First-principles data

Q: What does HSE06 hybrid DFT give for the carbon interstitial in AlN (N↑ − N↓ equivalent to 0 μB at q = +2 and 1 μB at q = +1, higher-lying local minimum at q = +2) (remark: other motions may carry the capture; the carrier changes its orbital on the way; one vibration describes it poorly; such barriers missed their lab check, and real ones can be far lower)?
A: The Marcus capture barrier (electron capture at charge +2) is 0.73 eV.